DFT results

compound; symmetry; system; functional; remark; a_iso(²⁷Al) [MHz]; ²⁷Al dipolar hyperfine coupling b (A_∥ = a_iso + 2b) [MHz]
wurtzite AlN; P6₃mc; Be substituting for Al neighboring an interstitial H atom (Be_{Al}–Hᵢ), charge -1, spin 1/2, about Cs symmetry, nucleus: Al with 4 N at 1.90 to 1.92 Å and 1 H at 2.05 Å, 2.05 Å from the atom with the most spin; DD-PBE0 on HSE06 geometries; "this charge is never the stable one; the isotropic part lacks core polarization"; -12.5; 1.62
alpha-Al₂O₃; R3̄c; interstitial Ta atom (Taᵢ), charge +1, spin 1, about S6 symmetry, nucleus: Al with 6 O at 1.82 to 2.01 Å, 2.87 Å from the atom with the most spin, mean of 6 alike; HSE06; the isotropic part lacks core polarization; 2.12; 0.65